Computed values

Within r²SCAN, Rh2CuB (space group Cmcm) is found to have a K0 of 228 GPa.
Within r²SCAN, Ti6Pd5Pt (space group Cmmm) is found to have a formation energy per atom of -0.62 eV per atom.
Ba₂In₄Ga₃Ge (space group P4̄m2, no. 115) was studied in r²SCAN, where its unscreened Drude plasma frequency ħω_p equals 4.42 eV, its lowest principal unscreened plasma frequency equals 2.06 eV, its lowest bulk plasmon energy equals 11.18 eV, its plasmonic FOM (−Re ε/Im ε) at 633 nm equals 0.06, its solar absorptance of an opaque sample equals 38 % and its VLT (10 nm film) equals 19 %.
CaPdAu₆ (space group P4/mmm, no. 123) was studied in r²SCAN, where its unscreened Drude plasma frequency ħω_p equals 5.69 eV, its lowest principal unscreened plasma frequency equals 5.56 eV, its plasmonic FOM (−Re ε/Im ε) at 633 nm equals 0.74, its solar absorptance of an opaque sample equals 31 %, its VLT (10 nm film) equals 37 % and its hyperbolic bandwidth equals 0.00 eV.
Np₂VCl₈ (space group C2/m, no. 12) was studied in r2SCAN+U+rVV10, where its depth of the opposite-spin VBM below the overall VBM equals 0.16 eV and its opposite-spin CBM relative to the overall CBM equals 0.77 eV.
Within r2SCAN+U, KCr(C2O4)2·2H2O (space group C2/m) is found to have a B/G of 1.83, a vl of 4.22 km s⁻¹, a shear wave velocity of 2.37 km s⁻¹, a Debye sound velocity vD of 2.64 km s⁻¹, a Debye temperature of 346 K and a κph,min of 0.97 W/m-K.
Within r2SCAN+SOC, C₆H₅O₃N (space group P2₁/m, no. 11) is found to have a r2SCAN-calculated gap including spin-orbit effects of 2.84 eV.
Within r²SCAN, Co₄N (tetracobalt nitride) (space group Pm3̄m, no. 221) is found to have an incompressibility K of 229 GPa.